Calculated properties

We ran optB88-vdW on rev-vdW-DF2 geometries on an ordered monolayer of the phosphonic acid C10H6F17O3P (R-PO(OH)2 → RPO3H* + ½ H2, R = 1H,1H,2H,2H-perfluorodecyl) on bare Ru(0001) (3.17 molecules per nm², 2 per cell) (remark: not checked against measurements) and found that its SAM formation energy per molecule vs the unfunctionalized surface and gas-phase precursor (negative if exothermic) is -3.16 eV.

When HF-induced cleavage of the Si-C bond of SiF3-CH2OH in water (cluster model of an as-deposited or plasma-treated low-k film) (3 additional explicit water molecules, 1 M etchant, associative mechanism) is calculated with DLPNO-CCSD(T)/CBS//B3LYP-D4 plus ωB97M-V/SMD solvation (remark: this method missed its lab check; the change with temperature is unreliable), the log10(k_Eyring/s⁻¹) per bond at 80 °C with 1 mol/L etchant is -8.2.

When an O atom (bonded to 1 In and 3 Zn at 1.97 to 2.24 Å) in amorphous In-Zn oxide (In:Zn = 1:3) (defect-free, quenched sample 6) is calculated with DFT (r2SCAN) (remark: such values missed their lab check; a learned potential made the glass), the ¹⁷O quadrupolar coupling constant C_Q is -2.36 MHz and the asymmetry parameter of the nuclear quadrupole interaction is 0.56.

When HI adsorbed on the Si/Ti-terminated Ti5Si3(0001) surface is calculated with RPBE//rev-vdW-DF2 (remark: the same calculation in rev-vdW-DF2 missed its lab check; the program warned about an electronic state; some starts fell apart, so it may be short-lived), the adsorption energy (negative values indicate binding) is -0.24 eV.

We ran r2SCAN+rVV10 on t-phase Hf0.5Zr0.5O2 (space group P42/nmc) with 6.25 cation% Sn (epitaxially strained to the (111) plane of the polar phase at -2% biaxial strain, in its own lowest-energy orientation, single Hf15Zr15Sn2O64 SQS) (remark: the tetragonal cell is distorted, and is tetragonal only on average) and found that its mean Bader charge on Sn atoms is 2.58 e, its mean Bader charge on Hf atoms is 2.73 e, its mean Bader charge on Zr atoms is 2.69 e and its mean Bader charge on O atoms is -1.35 e.

We ran HSE06 ΔSCF on a Si atom (bonded to 4 N at 1.71 to 1.76 Å; 3.2 Å from the defect's centre; 4.7 Å into the amorphous Si3N4 from the interface) at an N vacancy (charge +1; 3.6 Å into the amorphous Si3N4 from the interface) in a stack of Si3N4/Si(111) stack (remark: atoms' shifts narrowly missed their lab check; one small model of the interface; atoms move off their sites; the frozen core made Si's shifts 12% too large in test molecules; includes this model's interface dipole) and found that its Si 2p core-level shift relative to the mean binding energy inside defect-free Si is 3.44 eV.

When substitutional Si on the Se site (SiSe) in MgZn3Se4 (P-43m) (alloy with an ordered atomic arrangement) is calculated with hybrid DFT (HSE06) (remark: the host's gap may be too narrow), the transition level ε(4+/2+) measured from the VBM is 0.60 eV, the transition level ε(4+/2+) measured down from the CBM is 2.04 eV, the transition level ε(2+/0) measured from the VBM is 0.86 eV, the transition level ε(2+/0) measured down from the CBM is 1.78 eV, the transition level ε(0/-) measured from the VBM is 1.48 eV and the transition level ε(0/-) measured down from the CBM is 1.16 eV.

When a Te–C defect pair (TeAs–CAs) in aluminum arsenide (AlAs) (charge 0, Cs symmetry, local vibrational mode: the 3rd highest of 13 found about its light atoms, mainly a stretch of Al-C) is calculated with HSE06 at r2SCAN's lattice (remark: further local modes may be missing), the harmonic vibrational frequency (64-site supercell, single k-point) is 613 1/cm.

When Ru replacing Ti at the I_2 fault, (0001) plane, in titanium (Ti) (P6_3/mmc) is calculated with PBEsol on r2SCAN geometries (remark: not checked against measurements; a lower structure may be missing), the E_seg at the site nearest the fault plane, negative for binding is 0.027 eV and the segregation energy at the lowest-energy site near the fault (negative = bound) is -0.170 eV.

When one impact of a neutral 25 eV Ar atom on Cl/W(110) with 7.1 Cl per nm² added to the bare surface (perpendicular incidence, path 1.48 Å from Cl lying 1.9 Å above the top and 0.57 Å from W lying at the top itself, slab temperature 0 K) is calculated with DFT (r2SCAN) (remark: not checked against measurements; one trajectory, not a mean), the energy of the relaxed post-impact slab and all outgoing species at rest, relative to the initial slab plus the isolated projectile is 1.68 eV.

We ran DFT-LDA on Li and Hf co-doped wurtzite AlN (2.08% and 4.17% of cation sites, respectively) (stress-free, single Al45Hf2LiN48 special quasirandom structure, lowest-barrier path found without constraints for polarization reversal in 48 formula units) (remark: not checked against measurements) and found that its energy barrier to polarisation reversal, ΔE_b is 82.5 meV per formula unit.

When RhCl(CO)2* → RhCl(CO)* + CO* on the (110) face of RhAl, Al/Rh-terminated, with 5.9 CH3 nm⁻² preadsorbed (surface cell area 1.01 nm²) is calculated with optB88-vdW//rev-vdW-DF2 (remark: the same calculation in rev-vdW-DF2 missed its lab check on clean surfaces' barriers; any barrier to entering the layer is left out), the E_TS relative to the gas-phase reactant is -2.29 eV.

We ran HSE06 + transition-state theory with a kT/h prefactor on a normal Hf-O bond in the near-interface region of HfO2 on GaAs(110) (1.8 Å into the amorphous HfO2 from interface 1, the upper (110) face of GaAs against HfO2, total charge 0, reaction: Hf-O + H2 → Hf-H + H-O) (remark: one path at one site in one model; the reactants have a lower arrangement; not checked against measurements) and found that its base-10 logarithm of the zero-point-corrected forward rate in s⁻¹ at 125 °C is 1.1 and its base-10 logarithm of the zero-point-corrected forward rate in s⁻¹ at 400 °C is 6.1.

We ran r2SCAN ΔSCF on r2SCAN+rVV10 geometries on a surface O atom (bonded to H and 2 Hf; 0.4 Å below the adsorbate-free surface's top heavy atom) beside reacted MeOH (split into CH3O (on Hf) and H (on O)) on bare amorphous HfO2 (coverage 0.84 per nm²) (remark: its lab check passed, but had no case like this; one small patch, and a learned potential made the glass; other products may be lower) and found that its O 1s binding energy (referenced to the vacuum level of the adsorbate-free surface, calibrated to one measured line) is 537.28 eV, its O 1s core-level shift with respect to the substrate line is 1.67 eV, its O 1s BE shift from the substrate line (initial-state part only) is 0.56 eV and its relaxation contribution to the O 1s chemical shift with respect to the substrate peak is 1.11 eV.

When Hf0.5Zr0.5O2, orthorhombic, space group Pbcn (No. 60) (epitaxially strained to the (011) plane of the polar phase at +2% biaxial strain, in its own lowest-energy orientation, single Hf16Zr16O64 SQS) is calculated with HSE06 on r2SCAN+rVV10 geometries (remark: not checked against measurements), the highest occupied level relative to that of the polar Pca2_1 film, aligned at the anions is -0.34 eV and the CBO with respect to the polar Pca21 film, aligned at the anions is 0.12 eV.

When substitutional Ge on the Nb site in amorphous NbN (unweighted average over sites) is calculated with DFT (r2SCAN) (remark: a learned potential made the glass), the Q_B(Ge) is 0.47 e, the Bader volume of Ge is 14.3 Å3, the local magnetic moment of Ge is 0 μ_B and the shortest interatomic distance from Ge is 1.99 Å.

When Mg on Ga's site next to Zn on Ga's site in wurtzite GaN (P63mc) (charge 0, spin 1, about Cs symmetry, nucleus: Ga with 4 N at 1.94 to 1.95 Å, 4.91 Å from the atom with the most spin, mean of 2 alike) is calculated with r2SCAN on HSE06 geometries (remark: probably depends on the cell's size; the isotropic part lacks core polarization; in a test radical the isotropic part was over 25% off the all-electron value), the Fermi contact term for ⁶⁹Ga is -22.2 MHz and the ⁶⁹Ga anisotropic hyperfine parameter b (A∥ = a + 2b) is 1.05 MHz.

We ran transition-state theory on r2SCAN+rVV10 on the etch step *PH + HCl(g) → Cl (on 1 Ga) + *PH-H (HCl splitting its H-Cl bond; once the site has reacted with 1 HCl) on clean GaP(110) (1.25 nm² surface cell) (remark: not checked against measurements) and found that its base-10 logarithm of the forward rate per unoccupied site in s⁻¹, from the gas at 1 Torr, 250 °C is 2.3, its base-10 logarithm of the forward rate per unoccupied site in s⁻¹, from the gas at 1 Torr, 600 °C is 2.7, its log10 of the unimolecular rate constant in s⁻¹ at 25 °C, adsorbed state to transition state is -2.2, its log10 of the unimolecular rate constant in s⁻¹ at 250 °C, adsorbed state to transition state is 4.5 and its log10 of the unimolecular rate constant in s⁻¹ at 600 °C, adsorbed state to transition state is 8.0.

When H2 adsorbed on Ir(111) precovered with 1.2 (Cp) per nm² (1.61 nm² cell) is calculated with rev-vdW-DF2 (remark: this method missed its lab check on clean surfaces; the clean surface's cell may differ in width), the ΔE_ads relative to the clean surface (positive = weaker adsorption) is -0.04 eV.

When the ligand transfer F* + BBr3 → Br* + BFBr2, which hands Br to a top Li atom (originally bonded to 5 F) on (100) facet of LiF (1.18 nm² surface cell) is calculated with r2SCAN+rVV10 (remark: not checked against measurements), the energy of the lowest-energy bound state located relative to the separated reactants is -1.26 eV and the reaction energy from the most strongly bound state found to the separated products is 0.90 eV.

We ran PBEsol ΔSCF on r2SCAN+rVV10 geometries on an O atom (in C5H13O2Si; bonded to C and Si; accepting an H bond from O; one of 2 alike) of the adsorbed product of the step O-H* + Si(nPr)(OMe)3 → O-Si(nPr)(OMe)2* + MeOH on α-cristobalite SiO2(101) slab with single (Q3) silanols at a coverage of 4.9 nm⁻² (θ = 0.61 nm⁻²) (remark: not checked against measurements; the product may have lower forms) and found that its core-level O 1s binding-energy shift (relative to O bonded to C and Si in gaseous Si(nPr)(OMe)3) is 0.51 eV.

We ran rev-vdW-DF2 on an isolated Au adatom on graphene under 1.5% biaxial tensile strain (remark: the same calculation in r2SCAN+rVV10 missed its lab check on metal adatoms) and found that its adsorption energy referenced to the isolated gas-phase atom (negative if bound) is -0.405 eV.

When a Cl–B defect pair (ClC–BSi) in 4H-silicon carbide (P6_3mc) (4H polytype, 0 charge state, C site with 4 Si neighbors at 1.88–1.90 Å and Si site with 4 C neighbors at 1.88–1.89 Å) is calculated with DFT (r2SCAN) (remark: such values missed their lab check; the frozen core may make Si's shifts 10 to 20% too large), the Si 2p BE shift vs. defect-free bulk in the initial-state approximation (single atom 3.7 Å from the defect centre, higher-valued of 2 environments at this distance) is -0.02 eV.

When Cl diffusing interstitially in dinickel silicide (Ni2Si) (Pnma) (along [010], the fastest diffusion direction, p(HCl) = p(H2) = 1 bar, assuming a dilute solution and no compound formation) is calculated with r2SCAN + harmonic transition-state theory (remark: not checked against measurements; the small cell strains the interstitial, raising its energy; the small cell strains the saddle, raising its energy; an unconverged hop may be higher), the log10 permeability in atoms/(m·s) at 100 °C is -86.0, the log10 permeability in atoms/(m·s) at 400 °C is -40.0 and the log10 permeability in atoms/(m·s) at 800 °C is -18.7.